GePd (P213), with the lattice vectors of NiGe by r²SCAN -> computed band gap 0.00 eV